When a neutral Fe-on-Ni antisite in inverse spinel NiFe2O4 in Imma (28-atom cell, from the pure elements) is calculated with DFT (PBEsol) (remark: doubtful), the defect formation energy is -0.51 eV.